DFT results

According to WC, Cu₇Ti in Fm3̄m (on the lattice of TiIr7) has an average DOS within approximately ±0.2 eV of the Fermi level of 0.805 states/eV per atom and a spin polarization around the Fermi energy of 57.00 %.
At the LDA level, TiRuCoGa in F-43m shows an average DOS within approximately ±0.2 eV of the Fermi level of 0.133 states/eV per atom.
According to PBEsol, SrCaZnGa in Amm2 has an average DOS within approximately ±0.2 eV of the Fermi level of 0.746 states/eV per atom, an average vF of 3.691 10⁵ m/s, a Hill-averaged shear modulus GH of 17.01 GPa, a polycrystalline Young's modulus (Hill) of 43.19 GPa, an unscreened plasma energy averaged over polarisation directions of 3.228 eV and an orientation-averaged ρλ product of 19.70 10⁻¹⁶ Ω m².
According to LDA, YTi2Al4 in I4/mmm has an average DOS within approximately ±0.2 eV of the Fermi level of 1.067 states/eV per atom.
According to vdW-DF2, CaIr2O6 in P-31m has an average DOS within approximately ±0.2 eV of the Fermi level of 0.828 states/eV per atom, a spin polarization around the Fermi energy of 61.78 % and a highest spin magnetic moment among all atomic sites of 0.554 μ_B.
At the PBEsol level, AlAg in Pnma shows an average DOS within approximately ±0.2 eV of the Fermi level of 0.258 states/eV per atom.
At the r²SCAN level, Al₂CuTi in P4/mmm (on the lattice of ScCuAl2) shows an average DOS within approximately ±0.2 eV of the Fermi level of 0.512 states/eV per atom and an average vF of 4.418 10⁵ m/s.
According to vdW-DF3-opt1, RhTaP in P6̄2m has an average DOS within approximately ±0.2 eV of the Fermi level of 0.533 states/eV per atom.
At the SCAN level, ordered Sn₀.₅Ge₀.₂₅Si₀.₂₅ in Pmm2 (-2.25% uniaxial strain along [010], other dimensions held) shows an average DOS within approximately ±0.2 eV of the Fermi level of 0.046 states/eV per atom.
At the PBEsol level, Pt₃Mg₂As in R3̄m (on the lattice of Mg2Ni3As) shows an average DOS within approximately ±0.2 eV of the Fermi level of 0.289 states/eV per atom.
At the PBEsol level, TaYN₂ in R3̄m shows an average DOS within approximately ±0.2 eV of the Fermi level of 0.332 states/eV per atom, an average vF of 6.494 10⁵ m/s, a Hill-averaged shear modulus GH of 151.0 GPa, a polycrystalline Young's modulus (Hill) of 378.9 GPa, a second-order elastic constant C11 of 440.4 GPa and a second-order elastic constant C12 of 142.1 GPa.
At the LDA level, Pt₂FeNb in P4/mmm (on the lattice of NbZnPt2) shows an average DOS within approximately ±0.2 eV of the Fermi level of 0.797 states/eV per atom, an average vF of 2.197 10⁵ m/s, a spin polarization around the Fermi energy of -75.47 % and a highest spin magnetic moment among all atomic sites of 1.364 μ_B.
According to optB88-vdW, VFeF6 in R-3 (+2% biaxial strain in the (0001) plane) has an average DOS within approximately ±0.2 eV of the Fermi level of 0.581 states/eV per atom, a spin polarization around the Fermi energy of -100 % and a highest spin magnetic moment among all atomic sites of 3.852 μ_B.
At the OFR2 level, ZnCuTiMg in F4̄3m (at 10 GPa) shows an average DOS within approximately ±0.2 eV of the Fermi level of 0.481 states/eV per atom and an average vF of 4.445 10⁵ m/s.
At the HSE06 level, Al₂SiO in I4̄2d shows an average DOS within approximately ±0.2 eV of the Fermi level of 0.028 states/eV per atom.
At the optPBE-vdW level, Ta₃Si₄ in I4/mmm shows an average DOS within approximately ±0.2 eV of the Fermi level of 0.423 states/eV per atom.
According to LDA, Ru2Co2Ni in P2/m has an average DOS within approximately ±0.2 eV of the Fermi level of 1.353 states/eV per atom, a spin polarization around the Fermi energy of -27.66 % and a highest spin magnetic moment among all atomic sites of 1.691 μ_B.
At the r²SCAN level, Ni₅V in C2/m (+1% uniaxial strain along [001]) shows an average DOS within approximately ±0.2 eV of the Fermi level of 0.994 states/eV per atom.
At the HSE06 level, Os₂Ca₂Ge₂C in C2/m (on the lattice of Ca2Fe2Ge2C) shows an average DOS within approximately ±0.2 eV of the Fermi level of 0.259 states/eV per atom.
At the r²SCAN level, Ga₂PtRh₃ in P2/m (+3% biaxial strain in the (001) plane) shows an average DOS within approximately ±0.2 eV of the Fermi level of 0.703 states/eV per atom, a strain energy of 25.41 meV atom⁻¹ and a mean biaxial stress (tension positive) of 8.955 GPa.
According to r2SCAN+SOC, GaCu₂TiLa in I4̄m2 (on the lattice of LaTiIr2Ga) has an average DOS within approximately ±0.2 eV of the Fermi level of 0.867 states/eV per atom.
At the r²SCAN level, Ga₃Fe₂ in P3̄m1 shows an average DOS within approximately ±0.2 eV of the Fermi level of 0.293 states/eV per atom, a spin polarization around the Fermi energy of -24.36 % and a highest spin magnetic moment among all atomic sites of 2.474 μ_B.
At the SCAN+rVV10 level, InCuTi in P6₃/mmc shows an average DOS within approximately ±0.2 eV of the Fermi level of 0.803 states/eV per atom.
According to HSE06, Al₂AgRuTi₂ in P6̄m2 has an average DOS within approximately ±0.2 eV of the Fermi level of 0.383 states/eV per atom.
According to r²SCAN, L12 Rh₃V (+0.75% uniaxial strain along [111]) has an average DOS within approximately ±0.2 eV of the Fermi level of 0.557 states/eV per atom, an average vF of 5.089 10⁵ m/s, a strain energy of 1.182 meV atom⁻¹ and a uniaxial stress (tension positive) of 3.716 GPa.
At the WC level, ScCdPd4 in F-43m shows an average DOS within approximately ±0.2 eV of the Fermi level of 0.418 states/eV per atom.
At the rev-vdW-DF2 level, Ga₄NP₂Bi in Pmm2 shows an average DOS within approximately ±0.2 eV of the Fermi level of 0.240 states/eV per atom.
According to WC, ZnInZr₂ in P4/mmm has an average DOS within approximately ±0.2 eV of the Fermi level of 0.910 states/eV per atom and an average vF of 2.733 10⁵ m/s.
According to HSE06, CuIrTi in I4mm (on the lattice of TiNiCu) has an average DOS within approximately ±0.2 eV of the Fermi level of 0.110 states/eV per atom.
At the PBEsol level, NbTa₂CN₂ in Pm shows an average DOS within approximately ±0.2 eV of the Fermi level of 0.228 states/eV per atom, a Hill-averaged shear modulus GH of 172.2 GPa, a polycrystalline Young's modulus (Hill) of 434.2 GPa, a Voigt-Reuss-Hill Poisson ratio ν_VRH of 0.261, a vL (polycrystal) of 6.682 km/s and a speed of sound (shear waves, polycrystal) of 3.799 km/s.
At the BLYP level, Al₂Os₂YB in P4/mmm shows an average DOS within approximately ±0.2 eV of the Fermi level of 0.391 states/eV per atom.
At the r2SCAN+D3(BJ) level, Ti3S5Se in Cm shows an average DOS within approximately ±0.2 eV of the Fermi level of 0.096 states/eV per atom.